Computed values

[DFT (PBEsol)] H impurity at the Sigma 3 (112) symmetric tilt boundary about [1-10] in bcc Mo, areal solute density 1/0.73 nm⁻² (remark: only its sign in r2SCAN was checked against measurements): Rice-Wang embrittlement energy per solute atom, signed negative for embrittlers and positive for cohesion enhancers, solute at its lowest-energy site on either fracture surface = -0.76 eV
[RPBE] gallium impurity at the CSL Σ3 (111)[1-10] symmetric tilt boundary in face-centred cubic copper, areal solute density 1/0.66 nm⁻² (remark: only its sign in r2SCAN was checked against measurements): Rice-Wang embrittlement energy per solute atom, signed negative for embrittlers and positive for cohesion enhancers, solute at its lowest-energy site on either fracture surface = -0.39 eV
[DFT (PBEsol)] N at the (21-31) twin boundary in hcp Ru, one solute atom per 0.93 nm² (remark: only its sign in r2SCAN was checked against measurements): Rice-Wang embrittlement energy per solute atom, signed negative for embrittlers and positive for cohesion enhancers, solute at its lowest-energy site on either fracture surface = -1.27 eV